crystal	system	method	remark	result
clean (110) surface of molybdenum	reaction MoO2Cl2 → MoO2Cl* + Cl* at a full inhibitor layer of acetic acid (bound by AcOH → C2H3O* + O* + ½ H2; 3.9 per nm²), 1.54 nm² supercell	optB88-vdW//r2SCAN+rVV10	not checked against measurements	reaction energy (from the separated reactants to the adsorbed products) -1.22 eV
AlHCl* → AlH* + Cl* on Al/Sc-terminated Al3Sc(111)	-	RPBE//rev-vdW-DF2	this method puts whole depositions too far uphill	reaction energy (each species adsorbed separately) 0.22 eV
the reaction cyclo[CH2CH2CH2CH2CH2]* → cyclo[CH2CH2CH2CH2CH]* + H* on Cu(111)	-	optB88-vdW//rev-vdW-DF2	not checked against measurements	reaction energy (each species adsorbed separately) 1.01 eV
splitting of CHCCH* into co-products CHC* and CH* on the (10-11) face of ruthenium	-	RPBE//rev-vdW-DF2	not checked against measurements	reaction energy (each species adsorbed separately) -0.72 eV
amorphous SiO2 with 4.1 OH per nm²	reaction Ru(C6H6)(chd) → Ru(C6H6)* + chd (Ru(C6H6)(chd) = (benzene)(1,3-cyclohexadiene)ruthenium) at a full inhibitor layer of bis(dimethylamino)dimethylsilane (bound by SiMe2(NMe2)2 + H* → SiC4H12N* + C2H7N; 2.1 per nm²), 1.45 nm² cell	r2SCAN+rVV10	not checked against measurements; includes a rearrangement of the surface; one patch of a glass that a learned potential made; the slab has a lower form	reaction energy (from the separated reactants to the separated products) 3.63 eV
bare (100) face of TiN	reaction Si(nPr)Cl3 → SiC3H7Cl2* + Cl* (Si(nPr)Cl3 = trichloro(propyl)silane), 1.16 nm² supercell	optB88-vdW//r2SCAN+rVV10	not checked against measurements	reaction energy (from the separated reactants to the adsorbed products) -2.52 eV
amorphous Si3N4 with 4.3 NH2 and 4.3 NH per nm²	reaction CHO2* + H* → H2 + CO2* at a full inhibitor layer of HCOOH (bound by HCOOH + NH2* → CHO2* + NH3; 4.3 per nm²), 1.16 nm² cell	ωB97M-V//r2SCAN+rVV10	r2SCAN+rVV10 missed its lab check on layers' densities and losses; its edge-sharing tetrahedra may be unusually reactive; one patch of a glass that a learned potential made; the gaseous product is hardly bound there; the slab has a lower form	reaction energy (to the adsorbed products) 3.23 eV
cyclo[CH(O)CHCHCHCH]_ad → CHCHCHCHCHO_ad on the (111) surface of Rh	-	rev-vdW-DF2	not checked against measurements	reaction energy (each species adsorbed separately) -0.40 eV
SiH2F2* → SiHF2* + H* on Ni/Si-terminated NiSi(111)	-	optB88-vdW//rev-vdW-DF2	not checked against measurements	reaction energy (each species adsorbed separately) -1.12 eV
the reaction HCN* → CN* + H* on W(110)	-	optB88-vdW//rev-vdW-DF2	not checked against measurements	reaction energy (each species adsorbed separately) -0.03 eV
otherwise Cl-saturated Si(001)(2×1)	reaction Cl* + H* → HCl(g) (recombinative desorption) at the two atoms of one dimer (Si-Cl and Ge-H), 2.36 nm² surface cell	r2SCAN+rVV10	not checked against measurements	reaction energy (to the separated products) 2.65 eV; reaction energy (to the adsorbed products, before desorption) 2.01 eV; desorption energy of the gaseous product 0.63 eV
bare (10-10)-oriented GaN substrate	etch step *NH2 + *NH → *N + NH3(g) (NH3 forming from NH2 and a neighbouring NH; once the site has reacted with 3 HF), 0.99 nm² surface cell	RPBE//r2SCAN+rVV10	not checked against measurements; the initial surface may have a lower form	reaction energy (to the separated products) 3.09 eV; reaction energy (to the adsorbed products, before desorption) 2.17 eV
Si(100)-(2×1), with one F on each dimer atom	etch step (*Ge)2SiF2 + F(g) → (*Ge)SiF3 + *Ge• (F• breaking the Si-Ge back bond, from the Si side; once the site has reacted with 1 F2; Ge in place of two of the site's Si neighbours), 1.18 nm² cell	HSE06-D3(BJ)//r2SCAN+rVV10	not checked against measurements; the path was followed in a higher electronic state	reaction energy (from the separated reactants to the product) -3.96 eV
reaction CH3C(CH2)CH2* → tmm* + H* on Si-terminated tetragonal MoSi2(112)	tmm: trimethylenemethane	rev-vdW-DF2	not checked against measurements	reaction energy (each species adsorbed separately) -0.18 eV
elementary step CH3CH* + * → CH3* + CH* on Al-terminated Al3Ti(110)	-	optB88-vdW//rev-vdW-DF2	not checked against measurements	reaction energy (each species adsorbed separately) 0.12 eV
ZrO2 glass	reaction Zr-O + H2 → Zr-H + H-O of one molecule with one Zr-O bond, one scissile bond of 2.16 Å chosen for a low-energy product, 6 O around the attacked Zr, 3 Zr around the leaving O at 101° and 102° to the scissile bond	r2SCAN+rVV10	this method missed its lab check on reaction energies; a learned potential made the glass; other bonds change too; the search is unsure in glasses with a metal; the attacked bond doesn't fully break; includes a lasting rearrangement of the glass	reaction energy (from the free gas and the empty glass, negative if favourable) 0.39 eV
Ta(NH)F3* decomposition to TaF3* and NH* over the N-terminated (10-11) facet of epsilon-TaN	-	RPBE//rev-vdW-DF2	this method puts whole depositions too far uphill	reaction energy (each species adsorbed separately) 0.37 eV
the reaction CH3N* → CH2N* + H* on Si-terminated CoSi2(111)	-	rev-vdW-DF2	not checked against measurements	reaction energy (each species adsorbed separately) -0.15 eV
AlHF2* → AlHF* + F* on Al/Ni-terminated NiAl(110)	-	RPBE//rev-vdW-DF2	this method puts whole depositions too far uphill	reaction energy (each species adsorbed separately) 0.76 eV
fluorinated α-phase Al2O3(0001) with 15.3 F per square nanometre	ligand transfer F* + BBr3 → Br* + BFBr2, which hands Br to a top Al atom (originally bonded to 3 O and 3 F), 1.37 nm² surface cell	rev-vdW-DF2//r2SCAN+rVV10	not checked against measurements; a surface atom is also pulled from its site; the product has a lower form	reaction energy (from the separated reactants to the separated products) 1.88 eV; desorption energy of the gaseous product 0.36 eV